{"formula": "ScRhNiZn intermetallic", "sg": "F-43m", "case": "Co at the Ni position (Co_{Ni}), 1 out of 8", "xc": "GGA-PBEsol", "remark": "doubtful", "density of states within about 0.4 eV of the Fermi level [states/eV per atom]": 0.365}
{"formula": "Rh4Co", "sg": "I4/m", "xc": "r2SCAN+rVV10", "remark": "doubtful: it includes the strain energy of another functional's geometry", "energy of formation [eV/atom]": 0.03}
{"formula": "Pt3Ge2Si2", "sg": "C2/m", "case": "(001) surface, 5.0 Å film", "xc": "r2SCAN+SOC", "remark": "doubtful: it includes the strain energy of another functional's geometry", "surface energy [J/m2]": 1.10}
{"formula": "zirconium titanium nitride Zr2TiN2", "sg": "C2/m", "case": "(010)-oriented surface, film thickness 9.2 Å", "xc": "r²SCAN", "work function [eV]": 3.37}
{"formula": "ordered In0.25Ga0.25Al0.5N", "sg": "Pm", "case": "neutral Al-site vacancy (V_{Al}) (site 3 of 4), 32-atom simulation cell", "xc": "RS-DDH", "remark": "doubtful: the cell, or its vacuum, may be too small for this result", "theoretical widest gap near the Fermi level [eV]": 1.802, "theoretical gap between filled and empty levels [eV]": 1.802, "net spin moment of the cell [μB]": 1, "largest spin moment on one atom [μB]": 0.612}
{"formula": "La2YIn3Se5S", "sg": "P1", "xc": "HSE", "energy of mixing from La2YIn3S6 and La2YIn3Se6 in the C2/m structure [meV/atom]": -1.144}
{"formula": "Ca3TlN", "sg": "Pm-3m", "case": "neutral Ca-on-Tl antisite, 40-atom cell", "xc": "WC", "remark": "doubtful", "density of states within about 0.4 eV of the Fermi level [states/eV per atom]": 0.636}
{"formula": "HfTiNbN3", "sg": "P3m1", "case": "(11-20) surface, 4.6 Å film", "xc": "r²SCAN", "density of states within about 0.2 eV of the Fermi level [states/eV per atom]": 0.550}
{"formula": "Bi4Sb2SeTe8", "case": "neutral Bi-site vacancy (V_{Bi}) (next to 2 Se and 4 Te) in a sheet, 30-atom simulation cell", "xc": "HSE", "remark": "doubtful: the cell, or its vacuum, may be too small for this result", "theoretical widest gap near the Fermi level [eV]": 1.164}
{"formula": "V3Mn2Al2 intermetallic", "sg": "R-3m", "case": "(10-11)-oriented surface, film thickness 10.6 Å", "xc": "GGA-PBEsol", "work function [eV]": 4.44}
{"formula": "ordered CdS0.375Se0.625", "sg": "P3m1", "case": "As at the Se position (As_{Se}) (site 2 of 5), 1 out of 15", "xc": "DD-PBE0", "theoretical gap between filled and empty levels [eV]": 0.000}
{"formula": "hafnium vanadium tin sulfide HfV2SnS8", "sg": "Pm", "xc": "HISS", "remark": "doubtful", "theoretical band gap [eV]": 0.44}
{"formula": "Ba2CN2Br2", "sg": "C2/m", "case": "S at the Br position (S_{Br}), 1 out of 8", "xc": "PBEsol+D3", "theoretical widest gap near the Fermi level [eV]": 3.814, "theoretical gap between filled and empty levels [eV]": 0.000}
{"formula": "Z phase (NbCrN)", "case": "Pb at the Nb position (Pb_{Nb}), 1 out of 8", "xc": "GGA-PBEsol", "substitution energy [eV]": 6.69}
{"formula": "θ-MnN", "sg": "I4/mmm", "case": "Sb substituting for Mn, 1 in 16", "xc": "r2SCAN-L", "remark": "doubtful: it includes the strain energy of another functional's geometry", "substitution energy [eV]": 4.26}
{"formula": "Mg2Hg2ZnCd3S8", "sg": "Pm", "xc": "r²SCAN", "hole mass (harmonic mean over directions) [m_e]": 0.448, "energy of mixing from MgHgZn2S4 and MgHgCd2S4 in the R3m structure [meV/atom]": 1.874}
{"formula": "Nb9Mo7 intermetallic", "sg": "Pm-3m", "xc": "BEEF-vdW", "density of states within about 0.4 eV of the Fermi level [states/eV per atom]": 0.788}
{"formula": "Ti2Pt3Pd3 intermetallic", "sg": "P6_3/mmc", "case": "neutral Ti antisite on the Pd site (Ti_{Pd}), 48 atoms per supercell, pure elements as reference", "xc": "HSE", "remark": "doubtful: it includes the strain energy of another functional's geometry", "defect formation energy [eV]": 0.38}
{"formula": "In2NAs", "sg": "Pmc2_1", "case": "neutral In-site vacancy (V_{In}) (site 1 of 2), 32 atoms per supercell, pure elements as reference", "xc": "PET-MAD-S 1.6 (machine-learned potential)", "defect formation energy [eV]": 3.82}
{"formula": "tantalum niobium tungsten selenide Ta2NbWSe8", "sg": "Pmm2", "case": "P at the Se position (P_{Se}) (next to 1 Ta and 2 W), 1 out of 16", "xc": "rev-vdW-DF2", "density of states within about 0.4 eV of the Fermi level [states/eV per atom]": 0.563}
{"formula": "LaZn2In intermetallic", "sg": "Pmma", "case": "(001)-oriented surface, film thickness 23.0 Å", "xc": "GAM", "remark": "doubtful: it includes the strain energy of another functional's geometry", "surface energy [J/m2]": 0.61}
{"formula": "yttrium silver sulfide YAgS2", "sg": "P2/m", "case": "(100)-oriented surface, film thickness 6.5 Å", "xc": "HSE", "electron affinity [eV]": 2.52}
{"formula": "PdPtGe", "sg": "P4/nmm", "case": "(100) surface, 9.6 Å film", "xc": "HSE", "theoretical band gap [eV]": 0.00}
{"formula": "Rb2CoI4", "sg": "P21/m", "xc": "WC", "largest spin moment on one atom [μB]": 2.327}
{"formula": "indium aluminum phosphide InAl2P3", "sg": "P3m1", "case": "neutral Al-site vacancy (V_{Al}) (site 1 of 4), 48-atom simulation cell", "xc": "r²SCAN", "remark": "doubtful: the moment doesn't fit the electron count, so bands are partly filled on this k-mesh", "net spin moment of the cell [μB]": 1.667, "largest spin moment on one atom [μB]": 0.357}
{"formula": "potassium zinc oxide K2ZnO2", "sg": "Ibam", "case": "neutral Li interstitial (Li_{i}), 30 atoms per supercell, pure elements as reference", "xc": "AM05", "defect formation energy [eV]": 1.41}
{"formula": "sodium silver fluoride NaAgF2", "sg": "P6_3/mmc", "case": "K at the Na position (K_{Na}), 1 out of 8", "xc": "r²SCAN", "onset of strong absorption (10 per μm) [eV]": 4.703, "reflectance at 589 nm [%]": 6.130, "refractive index at 589 nm": 1.658, "extinction coefficient at 589 nm": 0.003, "refractive index at 193 nm": 1.677, "extinction coefficient at 193 nm": 0.528}
{"formula": "LaO2", "sg": "P-1", "xc": "r²SCAN", "volume [Å³/atom]": 16.2}
{"formula": "BaSr2CaSb2O", "sg": "I4mm", "xc": "rSCAN", "volume [Å³/atom]": 31.4}
{"formula": "Cu2CdSiS4", "sg": "Pmn2_1", "observed": "band gap 2.45 eV (orthorhombic)", "xc": "revPBE0", "theoretical widest gap near the Fermi level [eV]": 3.106, "theoretical gap between filled and empty levels [eV]": 3.106}
{"formula": "HgGa2Se3Te", "sg": "P1", "case": "Ag at the Hg position (Ag_{Hg}), 1 out of 5", "xc": "GGA-PBEsol", "theoretical widest gap near the Fermi level [eV]": 0.809, "theoretical gap between filled and empty levels [eV]": 0.000}
{"formula": "RbO4Br", "sg": "Pnma", "case": "(100)-oriented surface, film thickness 4.7 Å", "xc": "HSE", "ionization energy [eV]": 8.80}